{"compound": "2H-AlCuO2", "space_group": "P6_3/mmc", "system": "(10-10) facet", "method": "r²SCAN+U+rVV10", "ionization potential [eV]": 4.84}
{"compound": "As2Ge", "space_group": "Pbam", "system": "(010) facet", "method": "r²SCAN+D4", "ionization potential [eV]": 5.14}
{"compound": "BaO3U", "space_group": "Pnma", "system": "(100) facet", "method": "r²SCAN+rVV10", "ionization potential [eV]": 2.93}
{"compound": "GeHfO5Sr", "space_group": "C2/c", "system": "(100) facet", "method": "r²SCAN", "ionization potential [eV]": 6.40}
{"compound": "K3O8V3", "space_group": "P-3m1", "system": "(0001) facet", "method": "r²SCAN+U+rVV10", "ionization potential [eV]": 4.57}
{"compound": "geikielite (MgO3Ti)", "system": "(10-14) facet", "method": "r²SCAN+rVV10", "ionization potential [eV]": 7.22}
{"compound": "CsOsO3N", "space_group": "Pnma", "system": "(210) surface", "method": "r²SCAN", "ionization potential [eV]": 7.13}
{"compound": "GeSrZn", "space_group": "P6_3/mmc", "system": "(11-24) facet", "method": "r²SCAN", "ionization potential [eV]": 3.49}
{"compound": "diaspore (AlHO2)", "space_group": "Pnma", "system": "(100) facet", "method": "r²SCAN", "ionization potential [eV]": 6.89}
{"compound": "Cd2InLiSe4", "space_group": "Pmn2_1", "system": "(110) facet", "method": "r²SCAN", "ionization potential [eV]": 6.12}
{"compound": "Mg7N6Si", "space_group": "Ibam", "system": "(112) facet", "method": "r²SCAN", "ionization potential [eV]": 3.49}
{"compound": "brannerite-type O6V2Zn", "space_group": "C2/m", "system": "(201) facet", "method": "r²SCAN+rVV10", "ionization potential [eV]": 8.45}
{"compound": "olivine-type GeHoNaO4", "system": "(010) facet", "method": "r²SCAN", "remark": "4f levels left out", "ionization potential [eV]": 5.97}
{"compound": "CrO9P3", "space_group": "P-6c2", "system": "(11-20) facet", "method": "r²SCAN+U", "ionization potential [eV]": 7.57}
{"compound": "B6O13Zn4", "space_group": "I-43m", "system": "(110) facet", "method": "r²SCAN", "ionization potential [eV]": 6.17}
{"compound": "Sm3NbO7", "space_group": "Cmcm", "system": "(101) surface", "method": "r²SCAN", "remark": "4f levels left out", "ionization potential [eV]": 6.23}